First-principles data

DD-r²SCAN run on beta-Si3N4 (No. 176), Si self-interstitial, net spin 1 μB at charge -3 and 0 μB at charge -4, in a metastable form at charge -3 (remark: an unsure charge correction) finished: ΔQ (-3/-4) = 1.88 amu^½ Å, maximum displacement of any atom between the q = -3 and q = -4 geometries = 0.20 angstrom
HISS run on baddeleyite-type HfO2, N interstitial defect, net spin 1 μB at charge 0 and 0 μB at charge -1 finished: ΔQ (0/-1) = 4.02 amu^½ Å, maximum displacement of any atom between the q = 0 and q = -1 geometries = 0.40 angstrom
r2SCAN run on alpha-quartz SiO2 (No. 154), C dopant on an O site, net spin 1 μB at charge +1 and 2 μB at charge 0, in a metastable form at charge +1 (remark: one charge is never the lowest (negative U)) finished: ΔQ (+1/0) = 2.18 amu^½ Å, maximum displacement of any atom between the q = +1 and q = 0 geometries = 0.22 angstrom
r2SCAN run on diamond cubic Si (Fd-3m), interstitial Ir, net spin 1 μB at charge 0 and 0 μB at charge -1 finished: ΔQ (0/-1) = 3.91 amu^½ Å, maximum displacement of any atom between the q = 0 and q = -1 geometries = 0.25 angstrom